1. clean NiAl(110) slab, surface Al atom (bonded to 6 Ni and 2 Al, and to F and N of the adsorbate; 0.3 Å above the adsorbate-free surface's top heavy atom) beside reacted NF3 (split into N (on Al and Ni) and 3 × F (on Al)), coverage 1.08 × 10¹⁴ cm⁻²: PBEsol ΔSCF on r²SCAN+rVV10 geometries (remark: its lab check passed, but had no case like this; its calibration, in a metal, may not carry over; other products may be lower) binding energy of the Al 2p3/2 photoemission line (zero at the Fermi level, calibrated using one measured line) 73.09 eV
2. amorphous SiO2 with 4.1 OH per nm², Al atom (bonded to 3 C, and to O of the surface) of intact adsorbed AlMe3, coverage 0.69 per nm²: PBEsol ΔSCF on r²SCAN+rVV10 geometries (remark: its lab check passed, but had no case like this; one small patch, and a learned potential made the glass; the surface is metastable, as it has a lower form; its calibration, in a metal, may not carry over; at best metastable, as a reacted form is lower) Al 2p3/2 BE (vs. E_vac of the adsorbate-free surface, one-point calibration to experiment) 77.61 eV
3. bare, unpassivated (0001) surface of the α polymorph of Al2O3, Al atom (bonded to 2 C and Cl, and to 3 O of the surface) of intact adsorbed AlMe2Cl, coverage 0.73 × 10¹⁴ cm⁻²: r²SCAN ΔSCF on r²SCAN+rVV10 geometries (remark: its lab check passed, but had no case like this; its calibration, in a metal, may not carry over) Al 2p3/2 BE (vs. E_vac of the adsorbate-free surface, one-point calibration to experiment) 80.08 eV
4. clean (111) surface of aluminum, surface Al atom (bonded to 9 Al, and to P of the adsorbate; 0.2 Å above the adsorbate-free surface's top heavy atom) beside intact adsorbed PH3, coverage 0.91 × 10¹⁴ cm⁻²: PBEsol ΔSCF on r²SCAN+rVV10 geometries (remark: its lab check passed, but had no case like this) binding energy of the Al 2p3/2 photoemission line (zero at the Fermi level, calibrated using one measured line) 72.94 eV, XPS chemical shift of Al 2p3/2 from the substrate component 0.30 eV
5. bare amorphous InGaZnO4, Al atom (bonded to 3 Cl, and to 2 O of the surface) of intact adsorbed AlCl3, coverage 0.86 per nm²: PBEsol ΔSCF on r²SCAN+rVV10 geometries (remark: its lab check passed, but had no case like this; one small patch, and a learned potential made the glass; its calibration, in a metal, may not carry over) Al 2p3/2 BE (vs. E_vac of the adsorbate-free surface, one-point calibration to experiment) 80.41 eV
6. clean RuAl(110) slab, surface Al atom (bonded to 6 Ru and 4 Al, and to Ga of the adsorbate; 0.1 Å below the adsorbate-free surface's top heavy atom) beside intact adsorbed GaEt3, coverage 1.00 × 10¹⁴ cm⁻²: r²SCAN ΔSCF on r²SCAN+rVV10 geometries (remark: its lab check passed, but had no case like this; partly dissociated, with a bond stretched by over 18%; its calibration, in a metal, may not carry over; at best metastable, as a reacted form is lower) binding energy of the Al 2p3/2 photoemission line (zero at the Fermi level, calibrated using one measured line) 71.78 eV
7. clean (111) surface of iridium, Al atom (bonded to 2 C and Cl, and to 3 Ir of the surface) of intact adsorbed AlMe2Cl, coverage 0.98 × 10¹⁴ cm⁻²: PBEsol ΔSCF on r²SCAN+rVV10 geometries (remark: its lab check passed, but had no case like this; partly dissociated, with a bond stretched by over 18%; its calibration, in a metal, may not carry over) binding energy of the Al 2p3/2 photoemission line (zero at the Fermi level, calibrated using one measured line) 72.87 eV
8. clean AlN(10-10) slab, surface Al atom (bonded to 3 N, and to O of the adsorbate; 0.1 Å above the adsorbate-free surface's top heavy atom) beside the adsorbed product of the step MoO2Cl2 → MoO2Cl* + Cl*, coverage 1.08 × 10¹⁴ cm⁻²: HSE06 ΔSCF on r²SCAN+rVV10 geometries (remark: its lab check passed, but had no case like this; its calibration, in a metal, may not carry over; the product may have lower forms) Al 2p3/2 BE (vs. E_vac of the adsorbate-free surface, one-point calibration to experiment) 78.25 eV